First-principles data

amorphous In-Ga-O with In:Ga = 1:5, O atom (bonded to 1 In and 2 Ga; 3.92 Å from the defect) at interstitial H (charge -1; as a hydroxyl; nearest metals Ga at 2.6 Å, Ga at 2.6 Å, Ga at 2.7 Å, Ga at 2.8 Å and Ga at 3.0 Å) | r2SCAN meta-GGA (remark: such values missed their lab check; a learned potential made the glass; metals trap two of the electrons, and in HSE06 such forms are almost never as stable as charge +1; includes a lasting rearrangement of the glass) | electric quadrupole coupling constant C_Q of the O-17 nucleus 4.87 MHz | asymmetry parameter η of the electric field gradient tensor 0.19
amorphous In-Zn-O with In:Zn = 1:5, O atom (bonded to 1 In and 3 Zn; 3.16 Å from the defect) at an O vacancy (charge 0; the missing O was bonded to 1 In and 3 Zn; nearest metals Zn at 1.6 Å, Zn at 2.1 Å, Zn at 2.3 Å, In at 2.6 Å and Zn at 3.3 Å) | HSE06 on r2SCAN geometries (remark: such values missed their lab check; a learned potential made the glass; the sign means little, as η is near 1) | electric quadrupole coupling constant C_Q of the O-17 nucleus 1.34 MHz
amorphous Ga-Zn-O with Ga:Zn = 2:1, O atom (bonded to 2 Ga and 1 Zn at 1.82 to 1.96 Å), defect-free quenched configuration #3 | LAK on r2SCAN geometries (remark: such values missed their lab check; a learned potential made the glass) | electric quadrupole coupling constant C_Q of the O-17 nucleus 5.62 MHz
reduced-density amorphous InGaZnO₄ (ρ = 5.24 g cm⁻³), O atom (bonded to 1 In and 2 Ga; 3.60 Å from the defect) at interstitial H (charge +1; as a hydroxyl; nearest metals Ga at 2.4 Å, In at 2.6 Å, Zn at 2.7 Å, Ga at 2.9 Å and Zn at 3.4 Å) | LAK on r2SCAN geometries (remark: such values missed their lab check; a learned potential made the glass) | electric quadrupole coupling constant C_Q of the O-17 nucleus 4.80 MHz